r²SCAN+U run on lithium strontium iron oxide Li2Sr3Fe4O11 (space group #65) (remark: the magnetic order is undecided) finished: maximum local magnetic moment = 3.74 μ_B, μ_0M_s = 0.00 T, magnitude of the spin polarization at the Fermi level = 0.0 %, E(lowest non-FM order) − E(FM) = -51 meV per magnetic atom